Simulation summary

DFT-r2SCAN predicts that Pt₅Pd₄Ru (P4/mmm) has a partial DOS of Ru 4d states at EF per eV and Ru atom of 1.70, a partial DOS of Pd 4d states at EF per eV and Pd atom of 1.36 and a partial DOS of Pt 5d states at EF per eV and Pt atom of 1.37.